DFT results

1. NiSnTeO<sub>6</sub>(0001) surface (space group P-31c, no. 163), top layer a half-occupied layer of Sn, then 3 O: r²SCAN+U calculated electronic band gap of the surface 0.71 eV
2. Hf<sub>3</sub>TiO<sub>8</sub> (space group P-1, no. 2): r²SCAN with HSE06 band edges (remark: only lower bounds) p-type pinning energy E<sub>pin</sub>(p) − E<sub>VBM</sub> 1.04 eV, n-type doping limit (E<sub>CBM</sub> − E<sub>F</sub>) -0.13 eV
3. indium monosulfide (space group Pnnm, no. 58), F<sub>S</sub> defect: HSE06 hybrid DFT (+/-) charge transition level above the VBM 1.79 eV, (+/-) charge transition level below the CBM 0.41 eV
4. TiCoPtZn(111) surface (space group F-43m, no. 216), top layer Zn, then Pt: r2SCAN meta-GGA WF 4.7 eV
5. Heusler Ru<sub>2</sub>MnGa(111) surface, top layer a half-occupied layer of Ru, then Ga: r2SCAN meta-GGA WF 4.5 eV
6. MgCd<sub>4</sub>O<sub>5</sub> (space group I-4, no. 82), neutral Va<sub>O</sub> defect, site 2c at 0 0.5 0.25, O-rich: r2SCAN meta-GGA ΔE<sub>f</sub> 2.5 eV
7. rock-salt CaSe (space group Fm-3m), (110) surface, ending in CaSe over CaSe, from the bulk band edges: r²SCAN+rVV10 valence band maximum below the vacuum level 5.0 eV
8. zircon-type hafnium silicate, H<sub>i</sub>-F<sub>O</sub> complex: HSE06 hybrid DFT association energy (positive = bound) for (F<sub>O</sub>–H<sub>i</sub>)<sup>2+</sup> formed from F<sub>O</sub><sup>+</sup> + H<sub>i</sub><sup>+</sup> -0.27 eV, association energy (positive = bound) for (F<sub>O</sub>–H<sub>i</sub>)<sup>0</sup> formed from F<sub>O</sub><sup>+</sup> + H<sub>i</sub><sup>-</sup> 1.35 eV
9. chalcopyrite BeGeAs<sub>2</sub>, Va<sub>As</sub> defect: r²SCAN with HSE06 band edges ZPL energy for electron capture by the 0 charge state 0.72 eV, reorganisation energy λ for electron capture by a centre of charge 0 0.22 eV, mean phonon energy of the q → q − 1 electron-capture transition with q = 0 26 meV, lower bound on the Huang–Rhys factor S for electron capture in charge state 0 8.3, classical barrier for electron capture by multiphonon emission at a center of charge 0 0.28 eV, photoluminescence peak energy for radiative recombination of a conduction-band electron with the defect in charge state 0 0.50 eV
10. Nd3S4 (space group I-43d): r2SCAN meta-GGA (remark: 4f levels left out) calculated band gap 0.0 eV
11. Sr<sub>4</sub>CaO<sub>5</sub> (space group I4/m, no. 87), Ca<sub>i</sub> defect: r²SCAN with HSE06 band edges (remark: further charges may be stable) (2+/+) charge transition level above the VBM 4.81 eV, (2+/+) charge transition level below the CBM 0.08 eV, (+/0) charge transition level above the VBM 4.87 eV, (+/0) charge transition level below the CBM 0.02 eV
12. strontium titanate(011) surface (space group Imma, no. 74), top layer SrO<sub>2</sub>, then Ti, from the bulk band edges: r2SCAN meta-GGA electron affinity χ 2.7 eV [measured: SrTiO3 (Pm-3m): electron affinity 3.9 eV]